formula; symmetry; system; method; remark; γ_surf [J/m²]
Hf2NiSi2; C2/m; (010) facet, film 5.8 angstroms in thickness; HSEsol; doubtful: it includes the strain energy of another functional's geometry; 2.76
K3NbSe2Te2; Fmm2; (110) facet, film 12.1 angstroms in thickness; DFT-PBEsol; -; 0.19
SrCaGe; P-62m; (10-10) surface, 20.8 Å film; HSE03+SOC; doubtful: it includes the strain energy of another functional's geometry; 0.67
Zr3N2; Immm; (100) facet, film 9.8 angstroms in thickness; TM; doubtful: it includes the strain energy of another functional's geometry; 2.86
Rb2PdBr4Cl2; I4/mmm; (101) facet, film 11.8 angstroms in thickness; PET-OMAD-S (machine-learned potential); -; 0.06
L12 TiRh3; -; (111) facet, film 11.0 angstroms in thickness; DFT-PBEsol; -; 2.49
YbBr2; Pnnm; (001) surface, 10.6 Å film; DFT-PBEsol; -; 0.43
NbMo8; I4/mmm; (110) facet, film 6.7 angstroms in thickness; DFT-r2SCAN; -; 3.15
La2Sc2BiSb; I4mm; (100) surface, 9.0 Å film; DFT-r2SCAN; -; 0.99
InGeTe3; P21/m; (010) surface, 8.5 Å film; PET-OMAD-S (machine-learned potential); -; 0.28
TiNbGe; P4/nmm; (101) facet, film 9.7 angstroms in thickness; PET-OMat-S (machine-learned potential); -; 2.21
YNi2Ge; P6_3/mmc; (10-10) facet, film 3.5 angstroms in thickness; DFT-PBEsol; -; 2.03
NaCl-type scandium arsenide; -; (001) facet, film 16.2 angstroms in thickness; DFT-r2SCAN; -; 0.74
MgSnF6; R-3; (11-20) surface, 10.6 Å film; DFT-PBEsol; -; 0.69
AgCu2AuSn2; Cmcm; (010) facet, film 6.3 angstroms in thickness; PET-OMat-S (machine-learned potential); -; 0.49
Pt3Cu; P4/mmm; (110) surface, 9.7 Å film; PET-OMAD-S (machine-learned potential); -; 2.09
Ni3Cu; C2/m; (010) facet, film 6.2 angstroms in thickness; HISS; doubtful: it includes the strain energy of another functional's geometry; 1.69
NbCrN; P4/nmm; (101) facet, film 11.1 angstroms in thickness; MS1; doubtful: it includes the strain energy of another functional's geometry; 3.55
cobalt phosphoselenide; Pca2_1; (010) facet, film 11.1 angstroms in thickness; DFT-r2SCAN; -; 0.79
AuCuNi3Sn2; Cm; (010) facet, film 3.9 angstroms in thickness; DFT-PBEsol; -; 1.24
LaZnPO; P4/nmm; (100) facet, film 12.0 angstroms in thickness; r2SCAN+rVV10; -; 1.17
Zr2GaC; P6_3/mmc; (11-20) facet, film 8.2 angstroms in thickness; DFT-r2SCAN; doubtful: it includes the strain energy of another functional's geometry; 2.04
MgPtPdAl; F-43m; (110) facet, film 17.4 angstroms in thickness; r2SCAN+SOC; doubtful: it includes the strain energy of another functional's geometry; 1.26
VPt; P4/mmm; (101) facet, film 6.6 angstroms in thickness; DFT-r2SCAN; -; 2.36
Ga4AlP4Sb; Cm; (010) facet, film 3.9 angstroms in thickness; SevenNet-l3i5 (machine-learned potential); -; 0.53
MgSc2SnO6; P-3m1; (10-10) surface, 5.8 Å film; r2SCAN+D3(BJ)-ATM; -; 1.03
CaLaNiCu; Amm2; (110) facet, film 4.3 angstroms in thickness; DFT (LDA); doubtful: it includes the strain energy of another functional's geometry; 0.99
KNaNbOF5; P4/nmm; (100) facet, film 11.9 angstroms in thickness; DFT-r2SCAN; -; 0.29
MgScNi; Cmcm; (001) facet, film 9.4 angstroms in thickness; r2SCAN+rVV10; -; 1.54
trirutile nickel tantalate; -; (001) facet, film 4.5 angstroms in thickness; DFT-HSE06; -; 2.86
Zr2NbBi; P4/mmm; (110) facet, film 12.9 angstroms in thickness; r2SCAN+SOC; doubtful: it includes the strain energy of another functional's geometry; 1.27
HfGe; Fm-3m; (001) facet, film 5.4 angstroms in thickness; OFR2; doubtful: it includes the strain energy of another functional's geometry; 1.14